{"compound": "La3RhTe2", "space_group": "I4/mmm", "system": "on the lattice of La3RhSe2", "method": "r²SCAN", "calculated Eg [eV]": 0.0}
{"compound": "SiI3At", "space_group": "Pmn21", "system": "at 2 GPa", "method": "HSE06+D3", "calculated Eg [eV]": 2.7}